Calculated properties

B₄Ta₃ (Immm, orthorhombic) was studied in TM, where its density of states within about 0.4 eV of the Fermi level equals 0.272 states/eV per atom.
Within r²SCAN, a substitutional Na impurity at the Si site in hexagonal molybdenum disilicide (1 of 18 replaced) is found to have a substitution energy of 2.78 eV.